DFT (r2SCAN) gives Ir₂Pb₃ in No. 164 an energy of formation of 0.27 eV/atom.